| Compound | Space group | Case | Method | Remark | Result | expt. |
|---|---|---|---|---|---|---|
| wurtzite CdSe | - | P = 6 GPa | GGA-PBEsol | - | computed lowest direct band-gap energy E_dir 0.717 eV | CdSe (hexagonal, P63mc) at ambient pressure: band gap = 1.8 eV |
| AgCu2PS4 | Pmn2_1 | (001) plane strained biaxially by +1.6% | B3PW91 | - | computed lowest direct band-gap energy E_dir 2.842 eV | - |
| Sn2GeSi5 | P3m1 | - | HISS+SOC | doubtful | computed lowest direct band-gap energy E_dir 0.431 eV | - |
| Al2SSe2 | Imm2 | - | HSE | - | computed lowest direct band-gap energy E_dir 3.329 eV; directional harmonic mean hole mass ⟨1/mh*⟩⁻¹ 1.192 m0 | - |